Calculated properties

Calculations on the Sc-Zn-Ga compound Sc₂Zn₁₅Ga₂ in R3̄m, No. 166 with DFT (r2SCAN) yield an interband ε2 (0.5 eV) of 67, an interband ε2 (0.75 eV) of 56, an interband ε2 (1 eV) of 53, an interband ε2 (1.25 eV) of 39, an interband ε2 (1.5 eV) of 35 and an interband ε2 (2 eV) of 32. Calculations on Ca₂TaPt₃Si₄ (calcium tantalum platinum silicide) in P4̄m2, No. 115 with DFT (r2SCAN) yield a shear modulus of 46.2 GPa, a Young's modulus of 124 GPa, a Poisson ratio of 0.35, a density of 8.90 g/cm³, a hydrostatic bulk modulus of 135 GPa and a universal anisotropy index of 0.06. With DFT (r2SCAN), we obtain for BaCd₂Ge₂ (barium cadmium germanide) in I4/mmm, No. 139 a mean interband ε2 from 800 to 2500 nm of 21. With DFT (r2SCAN), we obtain for the Pt-Cu-Ga compound Pt₃CuGa in C2/c, No. 15 an interband ε2 (0.5 eV) of 98, an interband ε2 (0.75 eV) of 45, an interband ε2 (1 eV) of 31, an interband ε2 (1.25 eV) of 25, an interband ε2 (1.5 eV) of 23 and an interband ε2 (2 eV) of 16. Calculations on the Ca-Rh-In compound Ca₂Rh₂In in C2/c, No. 15 with DFT (r2SCAN) yield a resistivity times mean free path along worst axis of 29.2 ×10⁻¹⁶ Ω m². Experimentally, Er2S3 (monoclinic, P21/m) has a band gap of 2.58 eV (single crystal). Calculations on erbium sesquisulfide in P2₁/m, No. 11 with hybrid DFT (HSE06) (remark: 4f levels left out) yield a calculated band gap of 1.96 eV. With DFT (r2SCAN), we obtain for Ni6Sn2P in P-62m a width of hyperbolic range of 0.00 eV and a mean interband ε2 from 800 to 2500 nm of 34. Calculations on the Mg-Ru-Ga compound MgRu₂Ga₂ in P4/mbm, No. 127 with DFT (r2SCAN) yield a mean Bader basin volume (Mg) of 5.7 Å³, a mean Bader basin volume (Ru) of 20.4 Å³ and a mean Bader basin volume (Ga) of 13.5 Å³. With DFT (r2SCAN), we obtain for the Y-Sc-Al compound YSc₂Al₆ in P6/mmm, No. 191 a field gradient Vzz (Y) of -6.25 ×10²¹ V/m², a field gradient's asymmetry (Y) of 0.00, a field gradient Vzz (Sc) of -2.88 ×10²¹ V/m², a field gradient's asymmetry (Sc) of 0.00, a quadrupole coupling size (Sc) of 15.3 MHz and a highest NQR line (Sc) of 3.28 MHz. With DFT (r2SCAN), we obtain for Sr2HoOsO6 in C2/m a hole mass (normal to the bc plane) of 2.0 m_e, a hole mass (along c) of 4.5 m_e and a hole mass (along b) of 4.6 m_e. With DFT (r2SCAN), we obtain for the 119Sn Mössbauer spectrum of AuRhSnS3 in Cmcm an isomer shift against CaSnO3 or SnO2 (Sn) of 2.04 mm/s, a quadrupole splitting (Sn) of 1.25 mm/s, a field gradient Vzz (Sn) of -14.9 ×10²¹ V/m² and a field gradient's asymmetry (Sn) of 0.30. Calculations on the Sc-Hf-Zn compound ScHf₃Zn₄ in Pmmm, No. 47 with DFT (r2SCAN) yield a mean interband ε2 from 800 to 2500 nm of 24. Calculations on Sc6ZnSb2 in P-62m with DFT (r2SCAN) yield an absorption of a small sphere in water (400 to 700 nm) of 18 μm²/μm³ and an absorption of a small sphere in water (700 to 1350 nm) of 5.4 μm²/μm³. With hybrid DFT (HSE06), we obtain for CaTaSbO₆ in P3̄1c, No. 163 a calculated band gap of 4.88 eV. Calculations on La₃InS₆ (lanthanum indium sulfide) in P2₁2₁2, No. 18 with DFT (r2SCAN) yield an electrons per atom (filled shells, La 5d) of 1.7, an electrons per atom (filled shells, La 4f) of 0.2, a band centre from the valence band top (filled shells, La 4f) of -1.51 eV, an electrons per atom (filled shells, In 5s) of 0.9, a band centre from the valence band top (filled shells, In 5s) of -5.99 eV and an electrons per atom (filled shells, In 5p) of 1.5. With DFT (r2SCAN), we obtain for CsCrO3Cl in Pnma a bulk over shear modulus of 1.97, a longitudinal sound speed of 2.63 km/s, a transverse sound speed of 1.45 km/s, a mean sound speed of 1.61 km/s, a Debye temperature of 172 K and a minimum lattice thermal conductivity of 0.39 W/(m K). With DFT (r2SCAN), we obtain for Sr₂RhPt₃Sb₄ (strontium rhodium platinum antimonide) in P4̄m2, No. 115 a formation energy of -0.83 eV per atom. Calculations on HgInSCl in R3m, No. 160 with r2SCAN+rVV10 yield a distance to the next valence band of 2.17 eV. With hybrid DFT (HSE06), we obtain for BaPbGa₄O₈ (barium lead gallium oxide) in Imm2, No. 44 a calculated least direct gap of 4.94 eV, a calculated band gap with spin-orbit coupling of 4.58 eV and a calculated least direct gap with spin-orbit coupling of 4.68 eV. Calculations on Ag₃PtF₇ (silver platinum fluoride) in Cm, No. 8 with DFT (r2SCAN) yield an energy above hull of 22 meV/atom, a cohesive energy of 3.23 eV/atom, a density of 6.80 g/cm³ and a formation energy with spin-orbit coupling of -1.386 eV/atom. With r2SCAN+rVV10, we obtain for K₄In₂S₅ (potassium indium sulfide) in P1̄, No. 2 a volume of 28.7 Å³ per atom. With DFT (r2SCAN), we obtain for the Ta-Fe compound Ta₅Fe₃ in P6₃/mcm, No. 193 a nearest neighbours (Ta–Ta) of 2.58 Å and a nearest neighbours (Ta–Fe) of 2.60 Å. Calculations on the Zr-Ti-Ni compound Zr₃Ti₂Ni₃ in P6₃/mcm, No. 193 with DFT (r2SCAN) yield a states at the Fermi level per eV per atom of its element (Zr 4d) of 0.99, a states at the Fermi level per eV per atom of its element (Ti 3d) of 1.10 and a states at the Fermi level per eV per atom of its element (Ni 3d) of 0.47. With DFT (r2SCAN), we obtain for the Hf-Ir-Cu compound HfIrCu₄ in F4̄3m, No. 216 a states at the Fermi level of 0.86 per eV per atom. Calculations on TaBSe in R3̄m, No. 166 with r2SCAN+rVV10 (remark: metallic, and in good metals electrons carry most of the heat) yield a bulk over shear modulus of 1.50, a longitudinal sound speed of 3.87 km/s, a transverse sound speed of 2.30 km/s, a mean sound speed of 2.55 km/s, a Debye temperature of 307 K and a minimum lattice thermal conductivity of 0.77 W/(m K). Calculations on La₂IrB₁₀ (lanthanum iridium boride) in Pbam, No. 55 with DFT (r2SCAN) yield a volume of 10.9 Å³ per atom. Calculations on Sc6ZnIn in P4/mmm with DFT (r2SCAN) yield a mean Bader charge (Zn) of -2.34 e and a mean Bader charge (In) of -2.43 e. Calculations on C7H15ClN2O4 in P1 with r2SCAN+rVV10 yield a shear modulus of 6.7 GPa, a Young's modulus of 17.7 GPa, a Poisson ratio of 0.33, a density of 1.60 g/cm³, a hydrostatic bulk modulus of 17.2 GPa and a universal anisotropy index of 1.9. Calculations on Y2CF in P2/m with DFT (r2SCAN) yield an elastic constant (C44) of 66.8 GPa, an elastic constant (C55) of 51.0 GPa, an elastic constant (C66) of 39.4 GPa, an elastic constant (C15) of -1.2 GPa, an elastic constant (C25) of -0.8 GPa and an elastic constant (C35) of -4.9 GPa. Calculations on C13H16N2O2S in P-1 with r2SCAN+rVV10 yield an elastic constant (C45) of -4.3 GPa, an elastic constant (C46) of -3.0 GPa and an elastic constant (C56) of 1.7 GPa. Calculations on C₉H₁₅F₃O₃ in P6₃, No. 173 with r2SCAN+rVV10 yield a field gradient Vzz (O) of -19.1 ×10²¹ V/m², a field gradient's asymmetry (O) of 0.94, a quadrupole coupling size (O) of 11.8 MHz, a highest NQR line (O) of 3.16 MHz, a field gradient Vzz (F) of 27.9 ×10²¹ V/m² and a field gradient's asymmetry (F) of 0.01. With r2SCAN+rVV10, we obtain for CsAs₄O₆I in P6/mmm, No. 191 an electron density of states mass of 0.47 m_e, an effective density of conduction states at 300 K of 8.1e+18 per cm³, a distance to the next conduction band of 0.10 eV, a hole mass of 0.98 m_e, a hole density of states mass of 3.5 m_e and an effective density of valence states at 300 K of 1.7e+20 per cm³.